Simulation summary

crystal & case & theory & remark & initial-state Zn 1s core-level binding energy shift relative to the Zn average in the defect-free film [eV] & Zn 1s binding energy shift in the initial-state approximation, relative to the same atom without the defect [eV] \\
\hline
non-crystalline Ga-Zn oxide of metal composition Ga:Zn = 1:5 & Zn atom (bonded to 4 O; 3.40 Å from the defect) at an O vacancy (charge 0; the missing O was bonded to 2 Ga and 1 Zn; nearest metals Ga at 1.6 Å, Ga at 1.8 Å, Zn at 2.5 Å, Zn at 3.0 Å and Zn at 3.4 Å) & r2SCAN & not checked against measurements; a learned potential made the glass; with the core hole its sign may differ & 0.08 & -0.06 \\